crystal	symmetry	method	formation energy [eV per atom]
Al$_3$In$_3$SbAs$_5$	Cm	HSE	-0.2